Task: estimate the r2SCAN meta-GGA result for a neutral Zn vacancy in BaAuZn2Ge (I4mm) (25-atom cell).
Answer: density of states within about 0.4 eV of the Fermi level 0.346 states/eV per atom

Q: What does GGA-PBEsol give for Na_Ca in tetragonal BaCaMn2O5 (P4/mmm) (1/4 substitution) (remark: not the ground state)?
A: The density of states within about 0.4 eV of the Fermi level is 0.267 states/eV per atom, the spin polarisation near the Fermi level is 21.34 %, the net spin moment of the cell is 30.52 μB and the largest spin moment on one atom is 3.130 μB.

Task: estimate the SCAN+rVV10 result for Nb2V3Fe (R-3m).
Answer: density of states within about 0.4 eV of the Fermi level 0.970 states/eV per atom

Q: What does GGA-PBEsol give for Sc_Hf in rhombohedral Hf2V3Fe (R-3m) (1/8 substitution)?
A: The density of states within about 0.4 eV of the Fermi level is 1.130 states/eV per atom.

Task: estimate the GGA-PBEsol result for neutral Va_Sn in orthorhombic Sr5Ga2Sn (Fmmm) (32-atom supercell).
Answer: density of states within about 0.4 eV of the Fermi level 0.903 states/eV per atom

Task: estimate the r2SCAN+SOC result for trigonal ordered W0.5Mo0.5Ru3 (P-3m1).
Answer: density of states within about 0.4 eV of the Fermi level 0.953 states/eV per atom

Task: estimate the HSE06 hybrid DFT result for Al_Zn in tetragonal Pd9Cu2Zn (P4/mmm) (1/4 substitution).
Answer: density of states within about 0.4 eV of the Fermi level 0.656 states/eV per atom

Q: What does GGA-PBEsol give for Mg2YGa4 (C2/c)?
A: The density of states within about 0.4 eV of the Fermi level is 0.418 states/eV per atom, the shear modulus (Hill average) is 28.33 GPa, the Young's modulus (Hill average) is 73.92 GPa, the Poisson's ratio (Hill average) is 0.304, the longitudinal speed of sound in a polycrystal is 4.448 km/s and the transverse speed of sound in a polycrystal is 2.358 km/s.

Task: estimate the DFT-LDA result for monoclinic Sc4FeTe (C2/c).
Answer: density of states within about 0.4 eV of the Fermi level 0.944 states/eV per atom

Q: What does r2SCAN meta-GGA give for a neutral Cu-on-Mo antisite (8-fold site) in Nb5Mo4Cu (P4/mmm) (40-atom cell)?
A: The density of states within about 0.4 eV of the Fermi level is 0.776 states/eV per atom.

Q: What does GGA-PBEsol give for neutral Bi_i in cubic Mg4Bi3 (I-43d) (28-atom supercell)?
A: The density of states within about 0.4 eV of the Fermi level is 0.361 states/eV per atom.

Task: estimate the GGA-PBEsol result for triclinic FeCo2Pd2 (P-1).
Answer: density of states within about 0.4 eV of the Fermi level 1.011 states/eV per atom, spin polarisation near the Fermi level -57.15 % and largest spin moment on one atom 2.739 μB